compound, method, dense L/S contrast of the mask [%], best focus (BF) difference between two pitches on the photomask [nm]
Heusler Ru₂TaAl, "Meep, on r2SCAN", 91.3, 9.5